DFT-r2SCAN predicts that mode I cleavage on (110) in beryllium telluride (BeTe) (space group F-43m) (cleaved between atomic layers 2.00 Å apart, each surface terminated by both Be and Te) has a broken-bond density of 8.8 per nm² and a longitudinal stiffness coefficient C_nnnn along the plane normal n of 122 GPa.
r²SCAN+rVV10 gives a 5-atom Re cluster on a single sheet of h-BN (lowest-energy 2D structure, lying flat) (remark: the flat form may be barely stable, or a saddle) a shortest intracluster Re–Re distance of 2.35 Å, a shortest interatomic distance to N in the surface of 2.11 Å, a sum of the Bader charges of the cluster atoms of 0.69 e, a net Hirshfeld spin moment of the cluster of 0.9 μB and a cluster adhesion energy referenced to the unrelaxed gas-phase cluster in its supported shape (positive means bound) of 1.85 eV.
rev-vdW-DF2//r²SCAN+rVV10 gives the removal of one surface atom as CCl4(g) on H-terminated 4H-SiC(000-1) (one H per top C) with 12.2 H per nm² replaced by Cl (0.98 nm² slab cell) (remark: not checked against measurements; a rebuilt layer, which a real surface needn't reach; an upper bound; on the hexagonally stacked one of this polytype's two terraces) a removal energy at the easiest site found, with any ligands taken from the surface of 9.29 eV.
DFT-r2SCAN predicts that an O vacancy with 2 H atoms added near the interface between Al2SiO5 and GaN(0001) (GaN(0001)/a-Al2SiO5, Ga face, interface 1, distance 0.8 Å into a-Al2SiO5) (remark: one site in one model; a metastable level in HSE06; the passivant doesn't stay bonded at the defect; its depth differs with its charge; the same calculation in HSE06 missed its lab check) has a +4/+3 CTL relative to the GaN VBM of 1.52 eV.
DD-PBE0 on HSE06 geometries gives Ti on Hf's site next to Zr on Hf's site in HfO2 (space group Pca21) (charge -2, spin 1, about C1 symmetry, nucleus: Zr with 7 O at 2.03 to 2.35 Å, part of the defect, 3.67 Å from the atom with the most spin) (remark: hardly checked against measurements for such a metal; the isotropic part is numerically unsure by about 3 MHz; the electron may be partly the host's own; the isotropic part lacks core polarization) a ⁹¹Zr isotropic hyperfine coupling constant of 1.57 MHz.
DFT-HSE06 gives a F substitutional on O in inverse spinel zinc orthostannate (space group P4122) (at the 8d position surrounded by 3 Zn and 1 Sn atoms at 2.04 Å on average) a d_min(F–Sn), q = +1 of 2.13 Å and a fluorine displacement from the lattice site in the +1 charge state of 0.13 Å.
r²SCAN+rVV10 predicts that the band of the skeletal bend at C bonded to Co, Ir and O (mixed with the symmetric Co-C stretch of CH bonded to two C and Co; skeletal bend at Ir bonded to C, Co and 9 Ir; the 3rd highest in wavenumber of 3 such; one mode per cell) at the reacting site after the step CoCp(CO)2 → Co(C5H5)(CO)* + CO* on clean Ir(111) surface (1.0 nm² per periodic cell) (remark: such values missed their lab check in r2SCAN+rVV10; the product may have lower forms) has a harmonic vibrational wavenumber ν̃ of 407 cm^-1 and a harmonic band position after H → D exchange of 396 cm^-1.
PBEsol on HSE06 geometries predicts that Hf on Al's site next to Hf on Al's site in alpha-Al2O3 (space group R-3c) (charge +1, spin 1/2, about D3 symmetry, nucleus: O with 4 Al at 1.87 to 1.98 Å, 3.59 Å from the atom with the most spin, mean of 3 alike) has an isotropic ¹⁷O hyperfine constant A_iso of -1.73 MHz, a ¹⁷O anisotropic hfi parameter (A∥ − a)/2 of -0.21 MHz, a quadrupolar coupling constant χ of oxygen-17 of 2.19 MHz and a Voronoi atomic spin population ρ of 0.000 electrons.
r²SCAN-D4//ωB97X-D3(BJ) gives the protonolysis reaction MoCl2I3(g) + HI(g) → MoClI4(g) + HCl(g) (remark: the same calculation in ωB97M-V missed its lab check on transition metals' reaction enthalpies) a heat of reaction ΔH at 298 K of -3.0 kJ/mol.
ωB97X-D3(BJ) gives the gas-phase protolysis MoO2Cl2 + HBr → MoO2BrCl + HCl a singlet TS entropy relative to isolated reactants (T = 298 K, p = 1 bar) of -146.9 J/(mol K) and a zero-point energy correction to the activation enthalpy from separated reactants (singlet pathway) of -2.5 kJ/mol.
r²SCAN+rVV10 predicts that Li/Y co-doped zinc-blende ZnO (16.7% Li and 16.7% Y, as fractions of cation sites) (σ = 0, single SQS configuration, Zn32Li8Y8O48) has a cell volume per cation of 24.30 Å3.
RPBE//rev-vdW-DF2 gives the reaction Cu(dmap)* + H* → Cu* + Hdmap* on Al/Cu-terminated η2-CuAl(001) (axes b < c < a) (Hdmap: 1-dimethylamino-2-propanol, dmap: 1-dimethylamino-2-propoxide) (remark: this method puts whole depositions too far uphill) a reaction energy at infinite separation of the adsorbed species of 1.20 eV.
DFT-HSE06 predicts that In_As near the HfO2/In-terminated InAs(001) interface (site 8.2 Å inside InAs from interface 1, where the upper (001) face of InAs, terminated by cations, meets HfO2, with 4 In nearest neighbours) (remark: one site in one model; one charge is only metastable; this method missed its lab check) has a defect level (-1/-2) above EV of a-HfO2 of 3.44 eV and an E_CBM(a-HfO2) − ε(-1/-2) of 2.12 eV.
HSE06 on r²SCAN geometries predicts that a Zn atom (bonded to 4 O at 1.95 to 2.04 Å) in amorphous 1:1:4 indium-gallium-zinc oxide (defect-free, melt-quenched sample 5) (remark: such values missed their lab check; a learned potential made the glass; the sign means little, as η is near 1) has a ⁶⁷Zn C_Q of -18.3 MHz.
r²SCAN+rVV10 gives the reaction N2H4(g) + H* → N2H3* + H2(g) (exchange with a surface group; the molecule's H atom bonds to the surface group's H atom, and the rest of the molecule stays on the surface) at a surface Al atom on otherwise pristine AlN(11-20) surface (A_cell = 1.07 nm²) (remark: not checked against measurements; the barrier may be largely the molecule's release from another site) a reaction barrier with respect to the adsorbed initial state of 1.40 eV, a barrier height measured from the separated reactants of -1.09 eV and a ΔE‡_rev (from an intermediate) of 0.73 eV.
RPBE gives Ar at the symmetric [1-210] tilt grain boundary with (10-11) boundary plane in hcp Ru (one impurity atom per 0.66 nm²) (remark: the same calculation in r2SCAN missed its lab check) a ΔE_seg for the most stable segregation site, bulk Ru substitutional reference (negative = attractive) of -0.86 eV.
r²SCAN on HSE06 geometries gives a Ge substitutional on Si neighboring a S substitutional on O in α-quartz silica (space group P3221) (charge -1, spin 1/2, about C1 symmetry, nucleus: S with 1 Si at 2.03 Å and 1 Ge at 2.39 Å, part of the defect, 2.39 Å from the atom with the most spin) (remark: a lower, rearranged state exists; the isotropic part lacks core polarization) a ³³S Fermi contact hyperfine coupling of 60.0 MHz and a ³³S axial hyperfine coupling constant b (where A∥ = a + 2b) of 32.2 MHz.
HSE06 ΔSCF on r²SCAN geometries predicts that a metal with a share of the trapped electrons at interstitial H (charge -1; with two electrons trapped on metals) in amorphous 2:1:3 indium-gallium-zinc oxide (remark: not checked against measurements; a learned potential made the glass; without the cell's charged background, about 0.2 eV higher per unit of positive charge; some sites may ionize in a larger cell; some sites aren't minima in HSE06; most sites include a lasting rearrangement of the glass; most sites are probably less stable than at charge +1) has an average In 3d binding energy shift for 29 sites occupied by In, with respect to the In average in the defect-free film of -0.50 eV, an In 3d BE shift vs. the defect-free film's In mean (lowest of 29 In sites) of -1.22 eV, an In 3d BE shift vs. the defect-free film's In mean (highest of 29 sites occupied by In) of 0.18 eV, a ΔEB(In 3d) relative to the In average in the defect-free film (mean of the 6 sites coordinated to 3 O) of -0.40 eV, a ΔEB(In 3d) relative to the In average in the defect-free film (mean of the 15 sites coordinated to 4 O) of -0.37 eV and a ΔEB(In 3d) relative to the In average in the defect-free film (mean of the 7 sites coordinated to 5 O) of -0.84 eV.
rev-vdW-DF2 gives Al(C2H5)I2* → Al(C2H5)I* + I* on Al/Cu-terminated θ-CuAl2(101) (remark: this method puts whole depositions too far uphill) a reaction energy at infinite separation of the adsorbed species of -0.06 eV.
DFT-PBEsol gives rock salt GaN with Zn on 16.7% of the cation sites and Sn on 16.7% of the cation sites (stress-free, one quasi-random Ga32Zn8Sn8N48 cell) (remark: not checked against measurements) a unit-cell edge length a of 4.325 Å.
r²SCAN molecular dynamics gives one impact of a neutral 50 eV Ar atom on reconstructed clean β-Si3N4(0001) (incidence along the surface normal, lateral distance 0.67 Å to the N atom 0.5 Å below the top and 1.64 Å to the Si atom 0.9 Å below the top, slab temperature 0 K) (remark: one trajectory, not a mean) a maximum depth d_max of Ar below the topmost host atom (negative above it) of 2.19 Å, a distance of closest approach between the projectile and any N atom of 1.45 Å, a distance of closest approach between the projectile and any Si atom of 1.95 Å, a maximum Si recoil energy in the slab of 4.02 eV and a maximum N recoil energy in the slab of 6.00 eV.
harmonic transition-state theory on rev-vdW-DF2 predicts that the reaction HCOOH* → HCO* + OH* on Mo(321) precovered with 2.4 (Cp) per nm² (1.67 nm² cell) (remark: this method missed its lab check on clean surfaces' barriers; the layer rearranges into a lower form than its reference; the layer has a lower arrangement that the search missed) has a log₁₀(k_−1/s⁻¹), reverse step, per site with θ = 1 for each reacting adsorbate, T = 300 °C of -2.8.
PBEsol ΔSCF on HSE06 geometries predicts that an N atom (bonded to 1 H at 1.01 Å, 1 Al at 1.90 Å and 2 Ga at 1.95 Å; bonded to the added H; 1.5 Å into the Al0.25Ga0.75N from the interface at the metal face (0001) of Al0.25Ga0.75N) at interstitial H (charge +1; 1.4 Å into the Al0.25Ga0.75N from the interface at the metal face (0001) of Al0.25Ga0.75N) in a stack of Si3N4 on the polar faces of Al0.25Ga0.75N (remark: atoms' shifts narrowly missed their lab check; one small model of the interface) has a N 1s binding energy shift with respect to the same atom without the defect of 1.20 eV, a N 1s core-level shift in the initial-state approximation, with respect to the same atom in the absence of the defect of 0.81 eV and a final-state (screening) contribution to the N 1s binding energy shift relative to the same atom in the defect-free structure of 0.39 eV.
HSE06 ΔSCF on r²SCAN+rVV10 geometries gives a surface In atom (bonded to 3 P, and to Cl of the adsorbate; 0.3 Å below the adsorbate-free surface's top heavy atom) beside the adsorbed product of the step TiCl4 → TiCl3* + Cl* on bare InP(110) surface (0.68 nm⁻² coverage) (remark: its lab check passed, but had no case like this; its calibration, in a metal, may not carry over; the product may have lower forms) a binding energy Eb of the indium 3d5/2 level with respect to the vacuum level of the surface without adsorbates (calibrated to one measured line) of 449.27 eV.